PET-MAD-S 1.6 (machine-learned potential) predicts that tetragonal Ba2Zr2N3F3 [No. 99] has a volume of 16.7 Å³/atom.
optB86b-vdW gives orthorhombic CoNi2Si6 [No. 71] a volume of 13.0 Å³/atom.
GGA-PBEsol gives monoclinic In4Ga3As3Sb4 [No. 8] a volume of 29.2 Å³/atom.
PET-MAD-S 1.6 (machine-learned potential) predicts that Ba2SnTiO6 [P4/mmm] (at 4 GPa) has a volume of 13.1 Å³/atom.